r2SCAN+rVV10 gives amorphous HfO2 with 6.7 F per nm², with adsorbed WF6 (molecular adsorption, coverage 0.84 nm⁻²) (remark: one small patch, and a learned potential made the glass; the surface is metastable, as it has a lower form; a bond of the surface opens) a minimum F-Hf distance between adsorbate F and surface Hf of 2.09 Å, a minimum W-O distance between adsorbate W and surface O of 1.80 Å and a largest change in tungsten-fluorine bond length on adsorption of 0.275 Å.